First-principles data

H2 adsorbed on bare α-quartz SiO2(0001), closed by siloxane bridges, coverage 0.70 per nm², intact
functional: RPBE-D3//r2SCAN+rVV10
remark: not checked against measurements
adsorption energy (negative if bound): -0.08 eV

CO adsorbed on the hydroxylated (-111) surface of monoclinic HfO2 carrying 2.3 terminal OH, 2.3 bridging OH and 2.3 H2O per nm², molecularly adsorbed at 0.76 per nm²
functional: HSE06-D3//r2SCAN+rVV10
remark: not checked against measurements
adsorption energy (negative if bound): -0.46 eV

aniline adsorbed on Si(100)-(2×1), with one H on each dimer atom, coverage 0.85 per nm², intact
functional: RPBE-D3//r2SCAN+rVV10
remark: not checked against measurements
adsorption energy (negative if bound): -0.37 eV

SiMe2Cl2 adsorbed on bare anatase TiO2(101), coverage 0.86 per nm², intact
functional: rev-vdW-DF2//r2SCAN+rVV10
remark: not checked against measurements; at best metastable, as a reacted form is lower in r2SCAN+rVV10
adsorption energy (negative if bound): -0.69 eV

SiBr4 on fluorinated α-Al2O3(0001) with 15.3 bridging F/nm², molecularly adsorbed at 0.73 per nm²
functional: ωB97M-V//r2SCAN+rVV10
remark: not checked against measurements
adsorption energy (negative if bound): -0.41 eV

adsorbed BH2F on Mo(321)
functional: r2SCAN+rVV10//rev-vdW-DF2
remark: the same calculation in rev-vdW-DF2 missed its lab check
adsorption energy (negative if bound): -2.23 eV
formation energy (against BH3(g), HF(g) and H2(g)): -3.65 eV